r2SCAN meta-GGA run on Cu4Ni (space group C2/m, #12) finished: volume = 11.2 Å³/atom